First-principles data

Crystal & Method & Remark & Calculated band gap E$_g$ including band-tail states [eV] \\
\hline
non-crystalline Si$_{0.82}$Mg$_{0.18}$O$_{1.82}$ & hybrid DFT (HSE06) & a learned potential made the glass & 5.738 \\
non-crystalline Al$_{0.48}$Si$_{0.4}$La$_{0.12}$O$_{1.7}$ & hybrid DFT (HSE06) & a learned potential made the glass & 5.577 \\
non-crystalline silicon aluminum oxynitride (Al/(Si+Al) = 0.26, N/(N+O) = 0.35) & hybrid DFT (HSE06) & a learned potential made the glass & 4.397 \\
non-crystalline Si$_{0.74}$Al$_{0.26}$O$_{1.87}$ & hybrid DFT (HSE06) & a learned potential made the glass & 5.897 \\
non-crystalline Si$_{0.52}$Al$_{0.37}$Sc$_{0.11}$O$_{1.76}$ & hybrid DFT (HSE06) & a learned potential made the glass & 5.357 \\
non-crystalline Si$_{0.74}$Al$_{0.18}$Y$_{0.08}$O$_{1.87}$ & hybrid DFT (HSE06) & a learned potential made the glass & 5.983 \\
non-crystalline Al$_{0.61}$Ta$_{0.28}$Si$_{0.11}$O$_{1.84}$ & hybrid DFT (HSE06) & a learned potential made the glass & 5.009 \\
non-crystalline Mg$_{0.35}$Al$_{0.31}$Si$_{0.18}$Y$_{0.16}$O$_{1.42}$ & hybrid DFT (HSE06) & a learned potential made the glass & 5.155 \\